Computed values

GGA-PBEsol run on SrAu2SnS4 (I222, orthorhombic) finished: calculated Eg^dir = 1.082 eV
HISS run on Bi2Sb2S3Te3 (P2/m, monoclinic), 2D sheet, 3-layer-thick film finished: calculated Eg^dir = 0.595 eV
HSE12 run on SrBe2N2 (I4/mcm, tetragonal) finished: calculated Eg^dir = 3.563 eV
HISS run on CaBi2O6 (P-31m) finished: calculated Eg^dir = 3.870 eV
sX-LDA run on Cd2HgSSe2 (Cmc21), (010) surface, 11.0 Å film finished: calculated Eg^dir = 1.545 eV
HSE06 hybrid DFT run on Cd3Hg2S2Te3 (R3m, rhombohedral), (11-20) slab, 6.6 Å thick film finished: calculated Eg^dir = 1.867 eV
HSE12s run on Cs2PdS2 (Immm), (010) surface, 14.7 Å film finished: calculated Eg^dir = 2.045 eV
HSE06 hybrid DFT run on Li2PbO3, (010) thin film, ~14 Å thick, outermost Pb replaced by Zr finished: calculated Eg^dir = 1.921 eV
HSE06 hybrid DFT run on AgInSe2 (Pna21, orthorhombic) finished: calculated Eg^dir = 1.072 eV; vs measured: AgInSe2 (chalcopyrite, I-42d): band gap 1.2 eV (direct)
GGA-PBEsol run on SrSnTeO6 (P312), (11-20) surface, 5.3 Å film finished: calculated Eg^dir = 1.913 eV
HSE06 hybrid DFT run on LaTaO4 (I41/a) finished: calculated Eg^dir = 6.436 eV
r2SCAN meta-GGA run on BaSn2Te3 (Pmc21, orthorhombic), (110) slab, 12.3 Å thick film finished: calculated Eg^dir = 0.829 eV